Calculated properties

Q: What does RPBE give for TiSi2 (Fddd) (C54 structure, axes b < a < c, in shear on (001) along [010], other stresses relaxed)?
A: The true shear stress (at 1.4% shear strain) is 1.50 GPa, the true shear stress (at 3.5% shear strain) is 3.70 GPa, the true shear stress (at 7% shear strain) is 7.19 GPa, the true shear stress (at 10.5% shear strain) is 10.5 GPa, the true shear stress (at 14% shear strain) is 13.7 GPa and the true shear stress (at 17.5% shear strain) is 16.4 GPa.

Task: estimate the PBEsol (partly with r2SCAN force constants) + T-matrix and Boltzmann transport result for substitutional magnesium on the gallium site (Mg_Ga) in GaSb (gallium antimonide) (defects of charge -1 at 1 × 10²⁰ cm⁻³, no scattering by free electrons or holes) (remark: the same calculation in r2SCAN missed its lab check on dopants that give free carriers; the defect's scattering is probably a little low; the host's gap nearly or wholly closes in this functional).
Answer: reduction of the lattice thermal conductivity at 300 K 43 % and added thermal resistivity at 300 K 25 m K/kW

Task: estimate the rev-vdW-DF2//r2SCAN+rVV10 result for the reaction Cl* + H* → HCl(g) (recombinative desorption) at the two atoms of one dimer (Si-Cl and Si-H) on otherwise clean Si(001)-2×1 under +1.5% in-plane strain (cell cross-section 2.44 nm² parallel to the surface) (remark: r2SCAN+rVV10 missed its lab check on barriers; a lower path may exist; no saddle was found).
Answer: activation barrier 2.68 eV and overall barrier (largest rise from any state to a later one, desorption included) 2.68 eV

Q: What does ωB97M-V//ωB97X-D3(BJ) give for the dissociative attachment process e + NH2I → H⁻ + NHI in the gas phase (remark: not checked against measurements)?
A: The thermochemical threshold energy at 0 K is 3.30 eV.

Q: What does r2SCAN+rVV10 give for (111)-oriented polar orthorhombic ZrO2 (space group Pca2_1) between short-circuited (0001)-oriented ruthenium electrodes (6 cation planes thick, hcp Ru strained to fit the film, abrupt single-domain model, polarization counted from cubic fluorite, at the interface that the polarization points toward) (remark: not checked against measurements)?
A: The areal density of contacts from the film's O to the electrode's Ru is 6.6 per nm², the shortest length of contacts from the film's O to the electrode's Ru is 2.03 Å, the mean length of contacts from the film's O to the electrode's Ru is 2.08 Å, the areal density of contacts from the film's Zr to the electrode's Ru is 30.6 per nm², the shortest length of contacts from the film's Zr to the electrode's Ru is 2.97 Å and the mean length of contacts from the film's Zr to the electrode's Ru is 3.35 Å.

Task: estimate the RPBE//r2SCAN+rVV10 result for the reaction La* + 3 Cl* + 2 pyridine(g) → La vacancy + LaCl3(py)2(g) (py = pyridine) at a top La atom (originally bonded to 8 Cl) on (10-10)-oriented LaCl3 surface (simulation cell with a 1.96 nm² cross-section parallel to the surface) (remark: not checked against measurements).
Answer: overall reaction energy per atom removed 0.49 eV

Q: What does PBE0-D3(BJ)//ωB97X-D3(BJ) give for the gas-phase ligand exchange HfF4 + SiH2Cl2 → HfClF3 + SiH2ClF (remark: not checked against measurements)?
A: The reaction enthalpy at 298 K is -19.7 kJ/mol.

Task: estimate the r2SCAN+rVV10 result for one CO2 molecule in amorphous SiC:H dielectric whose H atomic fraction is 42% (represented by Si40C44H60) (one amorphous cell, at the diffusion path's bottleneck, nearest atom 1.73 Å from its center in the gas-free matrix, minimum penetrant–matrix distance O–H 2.02 Å) (remark: not checked against measurements; the glass is a bond-switching model; for the intact gas, which may also react with the glass).
Answer: barrier to permeation (highest point of the easiest path through the glass, relative to the free gas) 1.08 eV, barrier to diffusion (highest point of the easiest path through the glass, relative to the lowest site) 1.31 eV and zero-point correction to the barrier to permeation 0.04 eV